First-principles data

## symmetric Σ17 (530) [001] tilt boundary in body-centered cubic tantalum
DFT (PBEsol) results
remark: the same calculation in r2SCAN missed its lab check
grain-boundary energy, γGB: 1.432 J m-2